PBE+D4 predicts that Cd1 O2 Zn1 in P4/mmm, #123 (remark: doubtful: the cell and its end members may not have kept one structure) has an enthalpy of mixing ΔH_mix from the Fm-3m end members CdO and ZnO of 106.5 meV/atom. PBE+D3(BJ) gives Cd3 O4 Zn1 in Pm-3m, #221 (remark: doubtful: it includes the strain energy of another functional's geometry) an enthalpy of mixing ΔH_mix from the Fm-3m end members CdO and ZnO of 69.76 meV/atom.